Formula & Symmetry & System & Theory & Lowest optical phonon at the zone centre (negative if imaginary) [cm⁻¹] \\
\hline
HgZn5S4Te2 & R3 & +1.5% shear strain between [11-20] and [0001] & DFT-PBEsol & 40.43 \\